First-principles data

Compound; Space group; System; Method; Remark; Result
Si(100)(2×1) with two Cl atoms per dimer (one on each Si); -; "etch step (*O)2(*SiCl)SiCl + Cl2(g) → (*O)2SiCl2 + *SiCl2 (Cl2 breaking the Si-Si dimer bond; O inserted in two of its back bonds), 1.18 nm² surface cell"; transition-state theory on r2SCAN+rVV10; "this method missed its lab check on barriers; a lower path may exist"; "common logarithm of the rate in s⁻¹ per empty site for crossing the barrier from the gas at 1 Torr and 25 °C -8.3; common logarithm of the rate in s⁻¹ per empty site for crossing the barrier from the gas at 1 Torr and 250 °C -3.7; common logarithm of the rate in s⁻¹ per empty site for crossing the barrier from the gas at 1 Torr and 600 °C -1.1; log10 of the rate constant in s⁻¹ for reaction from the adsorbed state at 25 °C -1.2; log10 of the rate constant in s⁻¹ for reaction from the adsorbed state at 250 °C 4.2"
non-crystalline Ga-Zn oxide of metal composition Ga:Zn = 1:1; -; "Zn atom (bonded to 4 O; to 5 O without the defect; 3.01 Å from the defect) at an O vacancy holding two H (charge 0; as two H on metals; the missing O was bonded to 2 Ga and 1 Zn; nearest metals Ga at 1.8 Å, Zn at 2.0 Å, Zn at 3.0 Å, Zn at 3.1 Å and Ga at 3.2 Å)"; r2SCAN meta-GGA; "such values missed their lab check; a learned potential made the glass; includes a lasting rearrangement of the glass"; "C_Q(⁶⁷Zn) 35.8 MHz; η (EFG) 0.20"
tetragonal strontium titanium oxide; I4/mcm; Tc-for-Ti substitution, charge +2, spin 1/2, about C1 symmetry, nucleus: Sr with 12 O at 2.65 to 2.87 Å, 3.42 Å from the atom with the most spin; PBEsol on HSE06 geometries; some of the distortion may be the host's own; "electric quadrupole coupling constant of strontium-87 11.8 MHz; net unpaired spin inside the atomic Voronoi polyhedron 0.002 electrons"
hydroxylated monoclinic HfO2(001), with 7.6 bridging OH per nm²; -; "surface O atom (bonded to 2 Hf, and to Al of the adsorbate; 0.4 Å below the adsorbate-free surface's top heavy atom) beside reacted AlCl3 (split into AlCl2 (on Hf and O) and Cl (on Hf)), coverage 0.95 per nm²"; r2SCAN+rVV10; other products may be lower; "length of the shortest oxygen–hafnium bond 2.07 Å; longest O-Hf bond distance 2.09 Å; bond length between surface O and adsorbate Al 1.78 Å"
bare W(110); -; "C atom (bonded to 3 H and N; one of 4 alike) of intact adsorbed Hf(NEtMe)4, coverage 0.67 per nm²"; r2SCAN+rVV10; -; "length of the shortest carbon–hydrogen bond 1.09 Å; longest C-H bond distance 1.11 Å; length of the C–N bond 1.47 Å; z coordinate relative to the highest non-hydrogen atom of the slab without adsorbate 2.9 Å"
monoclinic ZrO2; P21/c; Y on Zr's site, charge +1, spin 1, about C1 symmetry, nucleus: O with 2 Zr at 2.17 to 2.20 Å and 1 Y at 2.37 Å, with the most spin; r2SCAN on HSE06 geometries; a lower, rearranged state exists; "C_Q(¹⁷O) -12.7 MHz; net unpaired spin inside the atomic Voronoi polyhedron 0.715 electrons"
a-InGaZnO4 terminated by OH at an areal density of 6.9 nm⁻²; -; "band of the antisymmetric Si-C stretch of CH3 bonded to Si (mixed with the rock of CH3 bonded to Si; skeletal bend at Si bonded to two C and two O; one mode per cell) at the reacting site after the step O-H* + O-SiMe2(NMe2)* → (O)2SiMe2* + HNMe2 (earlier: SiMe2(NMe2)2 binds at O-H and loses NMe2 as HNMe2), cell area 1.2 nm²"; r2SCAN+rVV10; "one small patch, and a learned potential made the glass; the product may have lower forms"; "average length of the stretching bonds 1.867 Å; k_∥ (Cartesian, interatomic, along the bond) 14.7 eV/Å²; relative weight of the specified vibration in the band 40 %"
bare CuO(111) surface; -; reaction CuCl2(NH3)2* + 2 H* (on O) → Cu vacancy holding 2 H + CuCl2(NH3)2(g) at a top Cu atom (originally bonded to 3 O), 1.39 nm² surface cell; RPBE//r2SCAN+rVV10; "not checked against measurements; a state may be metastable; an electron also moves, which the equation doesn't show; another spin state is close in energy; its electronic state is in doubt; r2SCAN+rVV10 distorts this crystal's cell"; desorption energy (E_des) of the etch product 1.03 eV
reaction Co(iPr-amd)2(g) + 4 SiH2Cl2(g) → CoSi2(s) + 2 SiHCl3(g) + 4 CH3CCH(g) + 2 CH3CN(g) + 8 H2(g) + N2(g) + 2 HCl(g); -; iPr-amd: N,N'-diisopropylacetamidinate; r2SCAN+rVV10//rev-vdW-DF2; this method missed its lab check, putting depositions too far uphill; "reaction energy without zero-point or thermal corrections 14.27 eV; reaction Gibbs energy at 200 °C with all gaseous species at partial pressures of 1 bar 2.67 eV; reaction Gibbs energy at 300 °C with all gaseous species at partial pressures of 1 bar 0.68 eV; reaction Gibbs energy at 400 °C with all gaseous species at partial pressures of 1 bar -1.33 eV"
amorphous CaMgSi2O6; -; one He atom; transition-state theory on r2SCAN on r2SCAN+rVV10 geometries; "not checked against measurements; a learned potential made the glass; uncertain by an order of magnitude or more; a real film may be far more permeable; in some cells what the saddle joins is unconfirmed, or the barrier is only a lower bound for its path"; "log₁₀[P/(mol m⁻¹ s⁻¹ Pa⁻¹)] for the dilute gas at 25 °C, 5-cell median -29.2; log₁₀[P/(mol m⁻¹ s⁻¹ Pa⁻¹)] for the dilute gas at 200 °C, 5-cell median -23.2; log₁₀[P/(mol m⁻¹ s⁻¹ Pa⁻¹)] for the dilute gas at 400 °C, 5-cell median -20.2; log₁₀[P/(mol m⁻¹ s⁻¹ Pa⁻¹)] for the dilute gas at 900 °C, 5-cell median -17.3"
reaction Rh(acac)(cod)* → Rh(cyclo[CCH2CH2CHCHCH2CH2CH])(acac)* + H* on Rh(211) precovered with 7.9 O per nm²; -; 1.78 nm² cell, acac: acetylacetonate, cod: 1,5-cyclooctadiene; RPBE//rev-vdW-DF2; "the surface itself rearranges; any barrier to entering the layer is left out"; E_TS − E(gas-phase reactant) 1.87 eV
2H-aluminum nitride; -; Zr-for-Al substitution complexed with a Ca-for-Al substitution, q = 0; r2SCAN meta-GGA; such values missed their lab check; "initial-state shift in N 1s core-electron binding energy (ΔCEBE) from its perfect-crystal value, for a single atom 1.4 Å from the defect center -0.21 eV; initial-state shift in N 1s core-electron binding energy (ΔCEBE) from its perfect-crystal value, for a single atom 2.1 Å from the defect center 0.39 eV; N 1s binding-energy shift from the defect-free crystal in the initial-state approximation (average of 2 atoms 2.7 Å from the defect center) -0.99 eV; N 1s binding-energy shift from the defect-free crystal in the initial-state approximation (average of 2 atoms 3.2 Å from the defect center) 0.28 eV; initial-state shift in N 1s core-electron binding energy (ΔCEBE) from its perfect-crystal value, for a single atom 3.7 Å from the defect center -0.77 eV; initial-state shift in N 1s core-electron binding energy (ΔCEBE) from its perfect-crystal value, for a single atom 4.2 Å from the defect center 0.72 eV"
bare Au(111); -; band of the umbrella of CH3 bonded to N (one mode per cell) at the reacting site after the step SiMe3(NMe2) → SiMe3* + NMe2*, 1.2 nm² cell; DFT (PBEsol); "not checked against measurements; the real surface's full reconstruction is left out; the product may have lower forms"; absolute IR intensity A per cell (E-field perpendicular to the surface) 0.0 km/mol
diamond(100)-(2×1), with one F on each dimer atom; -; etch step (*C)2(*CF)CF + HF(g) → (*C)2CF2 + *CHF (HF breaking the C-C dimer bond), 1.01 nm² cell; HSE06-D3(BJ)//r2SCAN+rVV10; not checked against measurements; "adsorption energy E_ads before reaction (negative = exothermic) -0.07 eV; product energy relative to the separated reactants 5.72 eV"
a free-standing (0001) film of 7 cation layers cut from wurtzite (P63mc) ZnO; -; 2×2 cell, with 2 × (OH⁻ added on the positive face and H⁺ added on the negative face), doped with 1 Mg for Zn per 36 Å² cell, dopants in the outermost cation layer at the polarization's negative face; one-shot HSE06 on r2SCAN+rVV10 orbitals and geometries; the same calculation in r2SCAN+rVV10 missed its lab check; dopant segregation energy referenced to the mid-film site, negative when segregation is favored 0.046 eV per Mg
COOH* on Ru(10-15) at an acac precoverage of 1.8 nm⁻²; -; 1.69 nm² cell, acac: acetylacetonate; optB88-vdW//rev-vdW-DF2; the same calculation in rev-vdW-DF2 missed its lab check on clean surfaces; formation energy relative to H2O(g), CH4(g) and H2(g) 0.36 eV
a free-standing (101) film of 6 cation layers cut from tetragonal (P42/nmc) Hf0.5Zr0.5O2; -; indexed on a 3.6 × 3.6 × 5.2 Å cell, Hf and Zr in alternate planes, bare, doped with 1 Mg for Hf and 1 O vacancy per 45 Å² cell, dopants in the middle layers; r2SCAN+rVV10; "not checked against measurements; includes the doped film's leaving its phase"; "effective coordination number averaged over Mg sites 5.7; average Mg bond length 2.132 Å; mean QTAIM charge of Mg 1.71 e; shortest Mg–vacancy distance d(Mg–V_O) 2.37 Å; average change in bond vectors far from the dopants 0.54 Å"
gas-phase ligand-exchange reaction HfF4 + BCl3 → HfClF3 + BCl2F; -; -; transition-state theory with Eckart tunneling on PW6B95-D3(BJ)//ωB97X-D3(BJ); "not checked against measurements; overstated, as the saddle lies below the reactants"; "log₁₀[k_∞(100 °C)/(cm³ molec⁻¹ s⁻¹)] -12.6; log₁₀[k_∞(200 °C)/(cm³ molec⁻¹ s⁻¹)] -12.8; log₁₀[k_∞(300 °C)/(cm³ molec⁻¹ s⁻¹)] -12.9; log₁₀[k_∞(400 °C)/(cm³ molec⁻¹ s⁻¹)] -13.0"
niobium mononitride; P-6m2; Os-for-N substitution; RPBE on r2SCAN geometries; "not checked against measurements; may not be converged with the cell's size"; Os impurity formation energy, referenced to bulk Os and N2 9.87 eV
Ge (Fd-3m) with Zn on 3.12% of the Ge sites (1.4×10²¹ cm⁻³); -; periodic array of neutral dopants, at the undoped r2SCAN lattice, no spin-orbit coupling, conduction band edge taken at L; LAK on r2SCAN geometries; not checked against measurements; free-hole-to-acceptor ratio p/N_A 2
polar tetragonal (P4mm) PbTiO3(001) slab between the (001) faces of two short-circuited silver electrodes; -; 16 cation layers, TiO2 below, PbO above, fcc Ag lattice-matched to the film, abrupt interfaces, monodomain; r2SCAN+rVV10; not checked against measurements; "minimum principal strain of the electrode matched to the film (tensile positive) -5.0 %; higher principal epitaxial strain of the electrode on the film (tensile positive) -5.0 %"
aqueous-phase rupture of the Si-H bond of the Si model Si(SiH3)2(OH)-H by F⁻ accompanied by NH4⁺; -; 1 M pre-complexed etchant, +3 explicit H2O, associative route; r2SCAN-D4/SMD//B3LYP-D4; this method missed its lab check; "ΔG‡ at 25 °C (maximum rise in G from the reactants or any prior minimum) 52.7 kJ mol⁻¹; log10 k (Eyring, per bond, k in s⁻¹, 25 °C, 1 M preassociated etchant) 3.6"
ruthenium oxide; P42/mnm; interstitial N (N_i) diffusion, at the energy minimum N displaces one O atom and sits on its lattice site; PBEsol on rescaled r2SCAN geometries; "not checked against measurements; run without spin, though r2SCAN would give the crystal moments"; "classical energy barrier to three-dimensional migration (no ZPE) 1.30 eV; ZPE-corrected 3D migration barrier (ZPE from r2SCAN) 1.26 eV"
rutile-phase TiO2 containing 1 Mg and 1 W in place of Ti atoms per 16 formula units; -; lowest-energy arrangement found, fully relaxed cell, Fmm2; DFT-LDA; not checked against measurements; computed band gap 1.9 eV